DFT results

Al2GaLuS6 in R3m | r2SCAN meta-GGA | D_calc: 3.776 g/cm³ | mean nearest-neighbour distance: 2.331 Å | lattice constant a: 3.687 Å | length of lattice vector c: 55.03 Å | S-site bond distance averaged over the first neighbor shell: 2.545 Å
KSbTe2 in R-3m | r2SCAN meta-GGA | D_calc: 4.816 g/cm³ | mean nearest-neighbour distance: 3.212 Å | lattice constant a: 4.479 Å | length of lattice vector c: 24.77 Å | average nearest-neighbor distance at the 6-coordinate K site: 3.536 Å
TiTaC2 in Pmmn | r2SCAN meta-GGA | D_calc: 9.817 g/cm³ | mean nearest-neighbour distance: 2.189 Å | lattice constant a: 3.119 Å | unit cell dimension b: 4.405 Å | length of lattice vector c: 6.227 Å | average nearest-neighbor distance at the 6-coordinate Ti site: 2.196 Å
TlBaS6I in P-6m2 | r2SCAN meta-GGA | D_calc: 3.737 g/cm³ | mean nearest-neighbour distance: 2.474 Å | lattice constant a: 6.292 Å | length of lattice vector c: 8.565 Å | S-site bond distance averaged over the first neighbor shell: 1.952 Å
double perovskite TaAlSr2O6 in Fm-3m, +2.4% [001] uniaxial strain | HSE06 hybrid DFT | D_calc: 6.686 g/cm³ | mean nearest-neighbour distance: 2.088 Å | shortest Al–neighbor distance in the first coordination shell: 1.895 Å | maximum distance from Al to its first-shell neighbors: 1.985 Å | mean strain normal to the load axis: -0.629 %
AlNiPdZr in F-43m | r2SCAN meta-GGA | D_calc: 7.635 g/cm³ | mean nearest-neighbour distance: 2.715 Å | lattice constant a: 6.270 Å | average nearest-neighbor distance at the 8-coordinate Al site: 2.715 Å
ordered Mg0.25Cd0.75Se in P-43m | DFT (PBEsol) | D_calc: 5.093 g/cm³ | mean nearest-neighbour distance: 2.596 Å | lattice constant a: 6.045 Å | average nearest-neighbor distance at the 4-coordinate Mg site: 2.575 Å
Ba2Ca2SiGeTe8 in Pm | HSE06 hybrid DFT | D_calc: 4.923 g/cm³ | mean nearest-neighbour distance: 2.748 Å | lattice constant a: 7.453 Å | unit cell dimension b: 7.628 Å | length of lattice vector c: 9.166 Å | lattice angle β of the conventional cell: 107.1 deg
PtW5 in Cmmm | DFT (PBEsol) | D_calc: 19.76 g/cm³ | mean nearest-neighbour distance: 2.705 Å | lattice constant a: 4.322 Å | unit cell dimension b: 12.99 Å | length of lattice vector c: 3.337 Å | W-site bond distance averaged over the first neighbor shell: 2.890 Å
Al2AgCuMg2 in C2/m | r2SCAN meta-GGA | D_calc: 4.515 g/cm³ | mean nearest-neighbour distance: 2.704 Å | average distance from Cu to its 12 nearest neighbors: 2.838 Å | average distance from Ag to its 12 nearest neighbors: 2.837 Å
ZnRb2Se2 in Ibam | HSE06 hybrid DFT | D_calc: 3.991 g/cm³ | mean nearest-neighbour distance: 2.912 Å | lattice constant a: 7.225 Å | unit cell dimension b: 13.75 Å | length of lattice vector c: 6.604 Å | average distance from Rb to its 8 nearest neighbors: 3.552 Å
ordered In0.4Al0.6As0.8P0.2 in R3m | r2SCAN meta-GGA | D_calc: 4.348 g/cm³ | mean nearest-neighbour distance: 2.479 Å | lattice constant a: 4.102 Å | length of lattice vector c: 50.43 Å | average nearest-neighbor distance at the 4-coordinate P site: 2.489 Å
ordered HfS1.5Te0.5 in P3m1 | r2SCAN+D3(BJ) | D_calc: 6.607 g/cm³ | mean nearest-neighbour distance: 2.597 Å | lattice constant a: 3.705 Å | length of lattice vector c: 12.28 Å | average nearest-neighbor distance at the 6-coordinate Hf site: 2.626 Å
AgKAsCl6 in C2 | r2SCAN meta-GGA | D_calc: 2.739 g/cm³ | mean nearest-neighbour distance: 2.480 Å | lattice constant a: 7.056 Å | unit cell dimension b: 11.37 Å | length of lattice vector c: 6.593 Å | lattice angle β of the conventional cell: 95.04 deg
ordered Cd0.8Hg0.2Se in I-4m2 | r2SCAN meta-GGA | D_calc: 5.987 g/cm³ | mean nearest-neighbour distance: 2.658 Å | lattice constant a: 4.349 Å | length of lattice vector c: 30.66 Å | average nearest-neighbor distance at the 4-coordinate Se site: 2.660 Å
Co2PtPd in P4/mmm | r2SCAN meta-GGA | D_calc: 13.05 g/cm³ | mean nearest-neighbour distance: 2.651 Å | lattice constant a: 3.797 Å | length of lattice vector c: 3.702 Å | average nearest-neighbor distance at the 12-coordinate Co site: 2.663 Å
PbPtCd2Sr in I4mm | r2SCAN meta-GGA | D_calc: 9.194 g/cm³ | mean nearest-neighbour distance: 2.876 Å | lattice constant a: 4.491 Å | length of lattice vector c: 12.80 Å | average nearest-neighbor distance at the 8-coordinate Cd site: 3.042 Å
AgKCsAs in Ama2 | r2SCAN meta-GGA | D_calc: 4.351 g/cm³ | mean nearest-neighbour distance: 3.054 Å | lattice constant a: 6.287 Å | unit cell dimension b: 8.125 Å | length of lattice vector c: 10.60 Å | average distance from Cs to its 15 nearest neighbors: 3.892 Å
Zr2SiSb3 in P-4m2 | r2SCAN meta-GGA | D_calc: 7.181 g/cm³ | mean nearest-neighbour distance: 2.905 Å | lattice constant a: 3.912 Å | length of lattice vector c: 8.701 Å | average nearest-neighbor distance at the 9-coordinate Zr site: 2.991 Å
HgCdCuAs2O8 in P1 | HSE06 hybrid DFT | D_calc: 5.886 g/cm³ | mean nearest-neighbour distance: 1.786 Å | lattice constant a: 5.033 Å | unit cell dimension b: 5.780 Å | length of lattice vector c: 7.120 Å | average distance from Cd to its 5 nearest neighbors: 2.281 Å
ordered Ba2In0.5Ga2.5Si in Imm2 | r2SCAN meta-GGA | D_calc: 5.127 g/cm³ | mean nearest-neighbour distance: 2.831 Å | lattice constant a: 4.380 Å | unit cell dimension b: 20.68 Å | length of lattice vector c: 7.645 Å | average distance from Ga to its 3 nearest neighbors: 2.528 Å
Al3NiCu2Ti2Hf in Amm2 | r2SCAN meta-GGA | D_calc: 6.702 g/cm³ | mean nearest-neighbour distance: 2.477 Å | lattice constant a: 3.856 Å | unit cell dimension b: 11.00 Å | length of lattice vector c: 6.321 Å | average nearest-neighbor distance at the 9-coordinate Cu site: 2.622 Å
ordered Mg0.5Zn0.25Hg0.25S in P-42m | HSE06 hybrid DFT | D_calc: 4.047 g/cm³ | mean nearest-neighbour distance: 2.412 Å | lattice constant a: 5.690 Å | length of lattice vector c: 5.613 Å | average nearest-neighbor distance at the 4-coordinate Mg site: 2.449 Å
CuHg3 in I4/mmm | r2SCAN meta-GGA | D_calc: 13.76 g/cm³ | mean nearest-neighbour distance: 3.033 Å | lattice constant a: 4.367 Å | length of lattice vector c: 8.419 Å | average nearest-neighbor distance at the 12-coordinate Hg site: 3.051 Å